fluorinated monoclinic ZrO2(-111), with 18.0 F per nm², band of the Zr-F stretch of F bonded to two Zr (mixed with the antisymmetric Zr-F stretch of F bonded to three Zr; skeletal bend at Zr bonded to five F and three O; 6 modes per cell), 1.3 nm² cell
functional: DFT (PBEsol)
remark: such values missed their lab check in r2SCAN+rVV10; less sure, as it couples to atoms that were held
harmonic band position averaged over modes with intensities as weights: 527 1/cm

rhombohedral InGaZnO₄ (R3m) with W substituting for 25% of the In (3.1×10²¹ dopants per cm³), gallium and zinc occupying different crystal layers, neutral dopant superlattice, r2SCAN cell parameters of the undoped host, SOC excluded
functional: HSE06 on r²SCAN geometries
remark: not checked against measurements
computed band gap of the pristine host: 2.996 eV

beta-Si3N4 (P63/m), C on Si's site next to a vacancy of N, charge -2, spin 1/2, on the N site with 3 Si at a mean 1.74 Å, about C1 symmetry, nucleus: Si with 4 N at 1.73 to 1.76 Å, 2.9 Å from the atom with the most spin
functional: PBEsol on HSE06 geometries
spin density integrated over the atom's Voronoi cell: 0.019 electrons

As in place of one Si atom in the top plane of the Si-terminated hexagonal MoSi2(10-11) surface
functional: rev-vdW-DF2
remark: this method missed its lab check on pure metals
As-on-Si defect formation energy E_f (chemical potentials: gas-phase AsH₃ − 3/2 H₂ for As, elemental solid for Si): -1.51 eV
E_segr from a like site at 4.5 Å depth to this site (negative if exothermic): -1.56 eV

F interstitial in amorphous InGaZnO₄, charge -1, as a fluoride ion, with F bonded to Zn at 1.95 Å, Ga at 2.06 Å, Zn at 2.43 Å
functional: r2SCAN meta-GGA
remark: a learned potential made the glass
highest harmonic LVM wavenumber of the defect in a rigid host: 405 1/cm
Bader charge on that F atom: -0.80 e

single gas-phase pair of neutral S and Sc atoms, ΔE = E_pair − ΣE_atom, lowest electronic state identified
functional: scalar-relativistic PBE0
remark: not checked against measurements
potential energy of interaction with the atoms 0.15 Å apart: 11583.3 eV
potential energy of interaction with the atoms 0.2 Å apart: 6644.1 eV
potential energy of interaction with the atoms 0.25 Å apart: 4241.0 eV
potential energy of interaction with the atoms 0.3 Å apart: 2885.7 eV
potential energy of interaction with the atoms 0.35 Å apart: 1975.2 eV
potential energy of interaction with the atoms 0.4 Å apart: 1394.4 eV

monoclinic HfO₂ (P2₁/c), Hᵢ–N_O, charge -1, spin 1/2, on the O site with 3 Hf at a mean 2.08 Å, about C1 symmetry, nucleus: Hf with 7 O at 2.02 to 2.26 Å, 3.31 Å from the atom with the most spin
functional: DD-PBE0 on HSE06 geometries
remark: hardly checked against measurements for such a metal; this charge is never the stable one; the orbital term is left out, and may be large; the isotropic part lacks core polarization
A_iso(¹⁷⁷Hf): -6.71 MHz
b(¹⁷⁷Hf) in A∥ = a + 2b: 2.16 MHz

amorphous multicomponent oxide with In, Ga and Zn cations in a mole ratio of 1:3:2, O atom (bonded to 1 In, 1 Ga and 1 Zn; 3.66 Å from the defect) at interstitial H (charge +1; as a hydroxyl; nearest metals Ga at 2.4 Å, Zn at 2.5 Å, Ga at 2.9 Å, In at 3.0 Å and In at 3.0 Å)
functional: r2SCAN meta-GGA
remark: such values missed their lab check; a learned potential made the glass
electric quadrupole coupling constant C_Q of the O-17 nucleus: 5.18 MHz
η_Q: 0.13